{"formula": "Sc₂MgZn₁₆", "sg": "R3m", "xc": "r²SCAN", "average Bader volume per Sc atom [Å3]": 13.0, "average Bader volume per Mg atom [Å3]": 6.0, "average Bader volume per Zn atom [Å3]": 16.0}
{"formula": "Ca₁₂As₅N₂", "sg": "C2/m", "xc": "r²SCAN+rVV10", "average Bader volume per Ca atom [Å3]": 17.6, "average Bader volume per As atom [Å3]": 51.4, "average Bader volume per N atom [Å3]": 23.2}
{"formula": "Pb₂SeI₂", "sg": "R-3m", "xc": "r²SCAN+rVV10", "average Bader volume per Pb atom [Å3]": 26.2, "average Bader volume per Se atom [Å3]": 33.2, "average Bader volume per I atom [Å3]": 48.1}
{"formula": "BaYRh4", "sg": "F-43m", "xc": "r²SCAN", "average Bader volume per Ba atom [Å3]": 20.9, "average Bader volume per Y atom [Å3]": 15.1, "average Bader volume per Rh atom [Å3]": 19.1}
{"formula": "Zr4AuC2Sb", "sg": "P-6m2", "xc": "r²SCAN", "average Bader volume per Zr atom [Å3]": 13.7, "average Bader volume per Au atom [Å3]": 27.0, "average Bader volume per C atom [Å3]": 15.1, "average Bader volume per Sb atom [Å3]": 28.2}
{"formula": "Zr3Ni2RhGa3", "sg": "P-62m", "xc": "r²SCAN", "average Bader volume per Zr atom [Å3]": 14.0, "average Bader volume per Ni atom [Å3]": 17.4, "average Bader volume per Rh atom [Å3]": 19.2, "average Bader volume per Ga atom [Å3]": 16.2}
{"formula": "Ba₅Sr₂MgZn₂", "sg": "P4/mbm", "xc": "r²SCAN", "average Bader volume per Ba atom [Å3]": 40.9, "average Bader volume per Sr atom [Å3]": 49.9, "average Bader volume per Mg atom [Å3]": 61.8, "average Bader volume per Zn atom [Å3]": 51.6}
{"formula": "K₄NiF₆", "sg": "R-3c", "xc": "r²SCAN+U", "average Bader volume per K atom [Å3]": 19.0, "average Bader volume per Ni atom [Å3]": 8.7, "average Bader volume per F atom [Å3]": 15.5}
{"formula": "EuMg₂Bi₂", "sg": "P-3m1", "xc": "r²SCAN+rVV10", "average Bader volume per Eu atom [Å3]": 23.2, "average Bader volume per Mg atom [Å3]": 8.3, "average Bader volume per Bi atom [Å3]": 57.1}
{"formula": "Ba₄Rh", "sg": "Cmmm", "xc": "r²SCAN+rVV10", "average Bader volume per Ba atom [Å3]": 51.2, "average Bader volume per Rh atom [Å3]": 42.1}
{"formula": "CsBaMnO₄", "sg": "Pnma", "xc": "r²SCAN+U", "average Bader volume per Cs atom [Å3]": 30.6, "average Bader volume per Ba atom [Å3]": 24.6, "average Bader volume per Mn atom [Å3]": 7.5, "average Bader volume per O atom [Å3]": 16.0}
{"formula": "NaAg₂HCl₄", "sg": "Fmm2", "xc": "r²SCAN", "average Bader volume per Na atom [Å3]": 8.9, "average Bader volume per Ag atom [Å3]": 20.3, "average Bader volume per H atom [Å3]": 2.7, "average Bader volume per Cl atom [Å3]": 29.3}
{"formula": "Ba₈Bi₅Sb", "sg": "I-4", "xc": "r²SCAN+rVV10", "average Bader volume per Ba atom [Å3]": 31.1, "average Bader volume per Bi atom [Å3]": 57.1, "average Bader volume per Sb atom [Å3]": 55.5}
{"formula": "LaIrSb", "sg": "I4₁md", "xc": "r²SCAN+rVV10", "average Bader volume per La atom [Å3]": 21.8, "average Bader volume per Ir atom [Å3]": 27.0, "average Bader volume per Sb atom [Å3]": 26.0}
{"formula": "SrTaO₂N", "sg": "Pmn2₁", "xc": "r²SCAN", "average Bader volume per Sr atom [Å3]": 15.9, "average Bader volume per Ta atom [Å3]": 9.3, "average Bader volume per O atom [Å3]": 12.8, "average Bader volume per N atom [Å3]": 14.7}
{"formula": "Y₄TeS₂", "sg": "R-3m", "xc": "r²SCAN+rVV10", "average Bader volume per Y atom [Å3]": 21.3, "average Bader volume per Te atom [Å3]": 37.4, "average Bader volume per S atom [Å3]": 27.6}